Calculated properties

## GdFeO3 in Pnma
r2SCAN+U shifted to the HSE06 gap results
refractive index n (λ → ∞): 2.23
high-frequency dielectric constant ε_∞: 4.95
refractive index at 589 nm: 2.31
static electronic birefringence: 0.038
birefringence at a wavelength of 589 nm: 0.045
Abbe number V_d: 19

## LiBaAcO3 in Cmcm
r2SCAN results
electron effective mass along [100]: 0.44 m_0
electron mass parallel to the b-axis: 0.69 m_0
electron effective mass m_e* along the c direction: 0.93 m_0

## monoclinic Rh4SnGe3 in Pm, #6
r2SCAN results
shortest Rh–Ge bond length: 2.46 Å
shortest Rh–Sn bond length: 2.61 Å

## orthorhombic La2YSb3 in Immm, #71
r2SCAN+rVV10 results
calculated E_gap with SO coupling: 0.00 eV

## monoclinic Ni3Cu2Al2 in C2/m, #12
r2SCAN results
Im ε_inter at ħω = 3 eV: 8.9
Im ε_inter at ħω = 5 eV: 10

## YPt2Zn4 in P42/mnm
r2SCAN results
intraband plasma frequency: 5.07 eV
root-mean-square Fermi velocity: 7.03 ×10⁵ m/s
resistivity–mean free path product (ρλ): 14.3 ×10⁻¹⁶ Ω m²
minimum plasma energy ħω_p: 4.60 eV
plasma frequency along the direction where it is highest: 5.91 eV
figure of merit ρλ along the optimal transport axis: 11.4 ×10⁻¹⁶ Ω m²

## AcH3F6 in R3m
r2SCAN results
calculated band gap E_g: 8.10 eV

## Sc2MgRh5B2 in P4/mbm
r2SCAN results
number of 3d electrons per scandium atom in filled states: 1.7
band center ε_3d − E_F of occupied Sc states: -2.60 eV
number of 4d electrons per rhodium atom in filled states: 8.3
band center ε_4d − E_F of occupied Rh states: -2.95 eV
number of 2p electrons per boron atom in filled states: 2.5
band center ε_2p − E_F of occupied B states: -4.41 eV